First-principles data

crystal  system  theory  remark  net Bader charge of the zinc atom in the ground state [e]  Bader charge on Zn in the core-hole state, including the charge of the hole [e]
hydroxylated w-ZnO(0001) with a bridging OH coverage of 5.6 nm⁻²  surface Zn atom (bonded to 3 O, and to N of the adsorbate; 1.2 Å below the adsorbate-free surface's top heavy atom) beside the adsorbed product of the step O-SnMe(NMe2)2* + H2O → O-SnMe(NMe2)(OH)* + HNMe2 (earlier: SnMe(NMe2)3 binds at O-H and loses NMe2 as HNMe2), adsorbed at an areal density of 0.92/nm²  r2SCAN on r2SCAN+rVV10 geometries  the slab has an unscreened polarization field; the product may have lower forms  1.24  1.82